perovskite polymorph of BaSnO3, (001) film at +3% biaxial strain, space group Fmmm
functional: r2SCAN+rVV10
remark: not checked against measurements; its symmetry isn't settled
effective coordination number of Sn: 5.9
largest displacement of Sn from its ideal site: 0.00 Å
largest displacement of O from its ideal site: 0.06 Å

tetragonal (P42/nmc) ZrO2 doped with 18.8 at.% Sn (cation basis), cell and ions relaxed to zero stress, single Zr26Sn6O64 SQS cell
functional: r2SCAN+rVV10
effective coordination number of Sn: 5.5
mean bond length of Sn: 2.055 Å
effective coordination number of Zr: 6.4
mean bond length of Zr: 2.142 Å
effective coordination number of O: 3.1
mean bond length of O: 2.126 Å

tin-alloyed rutile TiO2 containing 1 Sn in place of Ti per 8 formula units, strained (110) film, lattice-matched in plane to RuO2, C2/m structure
functional: r2SCAN+rVV10
remark: not checked against measurements
effective coordination number of Sn: 5.9
largest displacement of Sn from its ideal site: 0.00 Å
largest displacement of O from its ideal site: 0.09 Å

tetragonal (P42/nmc) Hf0.5Zr0.5O2 doped with 12.5 at.% Sn (cation basis), cell and ions relaxed to zero stress, single Hf14Zr14Sn4O64 SQS cell
functional: r2SCAN+rVV10
effective coordination number of Sn: 5.7
mean bond length of Sn: 2.065 Å
effective coordination number of Hf: 6.4
mean bond length of Hf: 2.128 Å
effective coordination number of Zr: 6.3
mean bond length of Zr: 2.139 Å

Sn-doped polar orthorhombic (Pca2_1) ZrO2 with Sn on 3.12% of the cation sites and uncompensated vacancies on 3.12% of the O sites, cell and ions relaxed to zero stress, single Zr31SnO62 SQS cell
functional: r2SCAN+rVV10
effective coordination number of Sn: 5.0
mean bond length of Sn: 2.468 Å
effective coordination number of Zr: 6.5
mean bond length of Zr: 2.140 Å
effective coordination number of O: 3.3
mean bond length of O: 2.141 Å

Sn-doped orthorhombic Pbcn Hf0.5Zr0.5O2 with 18.8% of cation sites doped, cell and ions relaxed to zero stress, single Hf13Zr13Sn6O64 SQS cell
functional: r2SCAN+rVV10
effective coordination number of Sn: 5.9
mean bond length of Sn: 2.067 Å
effective coordination number of Hf: 5.8
mean bond length of Hf: 2.080 Å
effective coordination number of Zr: 5.8
mean bond length of Zr: 2.096 Å

perovskite polymorph of SrSnO3, Pnma phase, (111) film biaxially strained by 0%
functional: r2SCAN+rVV10
remark: not checked against measurements
effective coordination number of Sn: 6
largest displacement of Sn from its ideal site: 0.00 Å
largest displacement of O from its ideal site: 0.40 Å

nonpolar o-HfO2 (Pbcn) with a cation-site Sn fraction of 3.12% and uncompensated vacancies on 3.12% of the O sites, cell and ions relaxed to zero stress, single Hf31SnO62 SQS cell
functional: r2SCAN+rVV10
effective coordination number of Sn: 4.0
mean bond length of Sn: 2.413 Å
effective coordination number of Hf: 5.7
mean bond length of Hf: 2.075 Å
effective coordination number of O: 2.9
mean bond length of O: 2.077 Å

Sn-doped t-ZrO2 (P42/nmc) with 3.12% cation substitution and 1.56% of O sites vacant, the vacancies left uncompensated, cell and ions relaxed to zero stress, single Zr31SnO63 SQS cell
functional: r2SCAN+rVV10
effective coordination number of Sn: 4.0
mean bond length of Sn: 2.173 Å
effective coordination number of Zr: 6.6
mean bond length of Zr: 2.150 Å
effective coordination number of O: 3.3
mean bond length of O: 2.151 Å